DFT results

Mo self-diffusion along the Σ11 (332)[1-10] symmetric tilt grain boundary in bcc Mo was studied in DFT-r2SCAN (remark: this method missed its lab check), where its molybdenum vacancy migration barrier in the [11̄0] direction equals 1.33 eV, its molybdenum vacancy migration barrier in the [113̄] direction equals 0.95 eV, its diffusion barrier of the Mo self-interstitial along [11̄0] equals 0.72 eV and its diffusion barrier of the Mo self-interstitial along [113̄] equals 0.49 eV.